Calculated properties

| formula | symmetry | case | measured | functional | remark | result |
|---|---|---|---|---|---|---|
| CdZnS2 | R3m | (11-20) surface, 7.9 Å film | - | HSE06 | - | E_vac − E_VBM 6.8 eV |
| C15 HfZn2 | Fd-3m | Au substituting for Zn, 1 in 16 | - | PBE | - | energy of substitution -0.3 eV |
| Zn2InAl3O8 | Cm | - | - | r2SCAN | - | me* 0.31 m_e |
| β-Si3N4 | P63/m | (0001) surface, 4.4 Å film | - | PBE+D3(BJ) | - | E_vac − E_VBM 5.8 eV |
| C40 niobium disilicide | - | (0001) surface plane, 10.9 Å thin film | - | LDA | - | density of electronic states g(E) within roughly 0.2 eV on either side of the Fermi level 0.789 states/eV per atom |
| AlIr | R3̄m | - | - | PBEsol | - | calculated bandgap 0.0 eV |
| hafnium oxide | P4₂/nmc | (100) surface plane, 8.8 Å thin film | bulk HfO2 (phase not stated): smallest direct gap 5.9 eV | HSE06@PBE | - | calculated Eg^dir 4.961 eV |
| aluminum | I4/mmm | substitutional Ag impurity, sublattice concentration 1/36 | - | MACE-MPA-0 (machine-learned potential) | - | energy of substitution 0.1 eV |
| OTeTi | P3m1 | Fe dopant on a Ti site, sublattice concentration 1/9 | - | PBEsol | - | lattice constant a 3.281 Å; c 6.022 Å; mean dopant-site bond length (CN = 3) 2.262 Å; relative change in volume per atom 0.557 % |
| ordered Hf₀.₇₅Ti₀.₂₅C | R3̄m | (112̄0) surface plane, 8.0 Å thin film | - | LDA | - | density of electronic states g(E) within roughly 0.2 eV on either side of the Fermi level 0.415 states/eV per atom |
| B20 GaPt | - | - | band gap 0 eV (B20, a metal, no gap) | PBEsol | - | calculated bandgap 0.0 eV |
| Cu₄GaIn₃O₈ | P3̄m1 | neutral vacancy on the In sublattice (site 2 of 2), 48-atom supercell | - | PBEsol | - | total spin magnetic moment of the cell 3 μB; maximum atom-resolved spin moment 0.231 μB |
| niobium carbide | F4̄3m | (110) surface plane, 5.1 Å thin film | NbC (Fm-3m): mean surface energy 2.35 J/m² | PBEsol | - | surface energy σ 2.2 J m-2 |
| In4Se3S | P3m1 | Ga substituting for In (site 2 of 4), 1 in 16 | - | PBE+D3(BJ) | - | energy of substitution -0.1 eV |
| Si3Ge2Sn | P3m1 | neutral H interstitial, 24-atom cell, from the pure elements | - | optB86b-vdW | doubtful: it includes the strain energy of another functional's geometry | formation energy 1.1 eV |
| AgAsEu | P6₃/mmc | neutral vacancy on the As sublattice, 24-atom supercell, referenced to the pure elements | - | MACE-MPA-0 (machine-learned potential) | - | formation energy 2.4 eV |